Computed values

## Pca2₁ HfO2, (111) film, equibiaxial strain +2% (tensile positive)
LDA results
remark: not checked against measurements
calculated band gap: 4.3 eV

## zinc telluride, Cr interstitial defect (Cr_i)
DD-RSH-CAM results
remark: a lower state may be missing; the guest may have taken a host atom's site; this method missed its lab check
lowest stable defect charge state: 0.00 e

## Zn at the Σ11 (113)[1-10] symmetric tilt grain boundary in fcc Cu, substitutional at Cu site, 3.14 solute atoms/nm²
LAK + Landauer transport results
remark: the same calculation in r2SCAN missed its lab check on pure metals' clean boundaries; may not be converged
excess specific resistance relative to the clean boundary: 0.0138 fΩ m²
area-specific resistance: 0.0808 fΩ m²
⟨R⟩, average electron reflection probability: 8.38 %
areal Landauer conductance: 1.037 ×10¹⁵ S/m²

## mono-Cl-terminated Si(111), one Cl per top-layer Si, etch step F(g) → F (on its neighbour Si), with the surface's Si-Si parted (the first reaction of F• near the Si-Si back bond of (*Si)2SiCl2; once the site has reacted with 1 Cl2), 1.15 nm² surface cell
r2SCAN+rVV10 results
remark: an adsorbed atom starts beneath the surface; includes the strain of a crowded layer
difference in zero-point vibrational energy between the product and the separated reactants: 0.06 eV